reaction cyclo[C(CH2CH3)CH(O)CHCHCHCH]* → PhEt* + O* on Ru(10-11), PhEt: ethylbenzene
functional: r2SCAN+rVV10//rev-vdW-DF2
remark: the same calculation in rev-vdW-DF2 missed its lab check
activation barrier from the adsorbed reactant: 0.59 eV

dissociation of NH3* into NH2* and H* on Si-terminated hexagonal MoSi2(10-11)
functional: optB88-vdW//rev-vdW-DF2
remark: the same calculation in rev-vdW-DF2 missed its lab check
activation barrier from the adsorbed reactant: 0.88 eV
energy of the transition state relative to the gas-phase reactant: -0.03 eV

H abstraction from adsorbed cyclopentadiene by the Ir(211) surface to form Cp(ads) and H(ads)
functional: rev-vdW-DF2
remark: this method missed its lab check
activation barrier from the adsorbed reactant: 0.70 eV
energy of the transition state relative to the gas-phase reactant: -2.62 eV

surface reaction CO(ads) → C(ads) + O(ads) on Mo(110) with CO preadsorbed at a coverage of 7.1 nm⁻², slab area 1.12 × 10⁻¹⁴ cm² per cell
functional: RPBE//rev-vdW-DF2
remark: the barrier may be too high, as the path starts above the reactants' lowest state
activation barrier from the adsorbed reactant: 1.42 eV
energy of the transition state less that on the clean surface, both relative to the gas: 0.83 eV

dissociation of adsorbed SiH3 into adsorbed SiH2 and H on the Ni/Si-terminated NiSi(111) surface
functional: rev-vdW-DF2
remark: this method missed its lab check
activation barrier from the adsorbed reactant: 0.41 eV

CH3C(CH)N* → CH3CN* + CH* on Ni(111)
functional: optB88-vdW//rev-vdW-DF2
remark: the same calculation in rev-vdW-DF2 missed its lab check
activation barrier from the adsorbed reactant: 0.93 eV

formation of CH3CH2CH2C* and an adsorbed hydrogen atom from CH3CH2CH2CH* on silicon-terminated C49-type TiSi2(021) (Miller indices for a < c < b)
functional: rev-vdW-DF2
remark: this method missed its lab check
activation barrier from the adsorbed reactant: 0.65 eV

BF3(a) → BF2(a) + F(a) on the Rh(211) facet
functional: optB88-vdW//rev-vdW-DF2
remark: the same calculation in rev-vdW-DF2 missed its lab check
activation barrier from the adsorbed reactant: 0.67 eV
energy of the transition state relative to the gas-phase reactant: 0.34 eV

the reaction cyclo[CH(SiI)CHCHCHCH]* → (Cp)* + SiI* on Si-terminated TaSi2(10-12)
functional: r2SCAN+rVV10//rev-vdW-DF2
remark: the same calculation in rev-vdW-DF2 missed its lab check; only an estimate, as no saddle converged
activation barrier from the adsorbed reactant: 0.73 eV

dissociation of Al(N(CH3)2)Cl* into AlCl* and N(CH3)2* on Al/Sc-terminated Al3Sc(111)
functional: r2SCAN+rVV10//rev-vdW-DF2
remark: the same calculation in rev-vdW-DF2 missed its lab check
activation barrier from the adsorbed reactant: 0.74 eV

dissociation of CH2N* into CH2* and N* on the Si-terminated HfSi(210) surface (lattice parameters b < c < a)
functional: r2SCAN+rVV10//rev-vdW-DF2
remark: the same calculation in rev-vdW-DF2 missed its lab check
activation barrier from the adsorbed reactant: 1.68 eV

reaction Ni(CH3CH(CH3)NCHCHNC(CH3)CH3)(iPr-dad)* → Ni(iPr-dad)* + CH3CH(CH3)NCHCHNC(CH3)CH3* on Al/Ni-terminated NiAl(110), iPr-dad: 1,4-diisopropyl-1,4-diazabutadiene
functional: RPBE//rev-vdW-DF2
remark: the barrier may be far too high, as the path may not begin at the reactant's lowest pose
activation barrier from the adsorbed reactant: 0.95 eV

the reaction Ti(CH3)(Cp)* → Ti(CH3)* + (Cp)* on Si-terminated TiSi(210) (axes b < c < a)
functional: optB88-vdW//rev-vdW-DF2
remark: the same calculation in rev-vdW-DF2 missed its lab check; the saddle has no imaginary mode on a rigid slab; DFT didn't follow the whole path
activation barrier from the adsorbed reactant: 1.71 eV

decomposition of MoNF3* to MoF3* + N* on the Mo/N-terminated (001) surface of β-Mo2N
functional: optB88-vdW//rev-vdW-DF2
remark: the same calculation in rev-vdW-DF2 missed its lab check
activation barrier from the adsorbed reactant: 1.97 eV

SiH2I(ads) → SiHI(ads) + H(ads) on Si-terminated NbSi2(10-12)
functional: RPBE//rev-vdW-DF2
remark: a bond is so stretched that an adsorbate may be little more than its pieces; further bonds break past the saddle
activation barrier from the adsorbed reactant: 0.15 eV

BHCl2(a) → BCl2(a) + H(a) on the Cu(111) facet
functional: RPBE//rev-vdW-DF2
remark: the reactant is unbound in this method, so this means little
activation barrier from the adsorbed reactant: 0.53 eV

decomposition of surface-bound CHCHCCHCH to surface-bound CHCHC and C2H2 on silicon-terminated NiSi2(111)
functional: r2SCAN+rVV10//rev-vdW-DF2
remark: the same calculation in rev-vdW-DF2 missed its lab check
activation barrier from the adsorbed reactant: 2.00 eV

SiHN(CH3)2(ads) → SiN(CH3)2(ads) + H(ads) on Si-terminated CoSi2(111)
functional: r2SCAN+rVV10//rev-vdW-DF2
remark: the same calculation in rev-vdW-DF2 missed its lab check
activation barrier from the adsorbed reactant: 0.78 eV

dissociation of cyclo[C(CH3)(SiI)CHCHCHCH]* into cyclo[C(CH3)(Si)CHCHCHCH]* and I* on the Si-terminated PtSi(011) surface (axes b < a < c)
functional: rev-vdW-DF2
remark: this method missed its lab check; the saddle has no imaginary mode on a rigid slab
activation barrier from the adsorbed reactant: 0.05 eV